Calculations on K3FeO3 (C2/m, monoclinic) with r²SCAN+U yield a gain of the lowest order found, collinear or not, over the try's own of 0.0 meV per magnetic atom, a gain of a non-collinear order with the crystal held of 0.0 meV per magnetic atom, a gain of a non-collinear order over the lowest collinear one of 0.0 meV per magnetic atom, a gain of a non-coplanar order over the lowest flat or collinear one of 0.0 meV per magnetic atom, a lead of the lowest order, collinear or not, over parallel spins of 51 meV per magnetic atom and a magnetisation with spins free to turn of 0.00 T.

Calculations on Sr2FeAlO6 (P4/mmm, tetragonal) with r²SCAN+U yield a gain of the lowest order found, collinear or not, over the try's own of 0.0 meV per magnetic atom, a gain of a non-collinear order with the crystal held of 0.0 meV per magnetic atom, a gain of a non-collinear order over the lowest collinear one of 0.0 meV per magnetic atom, a gain of a non-coplanar order over the lowest flat or collinear one of 0.0 meV per magnetic atom, a lead of the lowest order, collinear or not, over parallel spins of 0.0 meV per magnetic atom and a magnetisation with spins free to turn of 0.44 T.